First-principles data

## InGaY4As6 (Cm)
GGA-PBEsol results
enthalpy of formation: -0.79 eV atom⁻¹

## HfW (P21/m)
LAK results
density of states N(E) averaged over approximately EF ± 0.2 eV: 0.905 states/eV per atom
average Fermi velocity: 3.776 10⁵ m/s

## GeSiC (P3m1), at 3 GPa
PET-OMat-S (machine-learned potential) results
cell volume per atom: 13.9 Å³ per atom

## ordered Mg₀.₇₅Zn₀.₂₅O (Cmmm), (001)-plane biaxial strain: -1%
HSE results
theoretical minimum direct band gap: 5.448 eV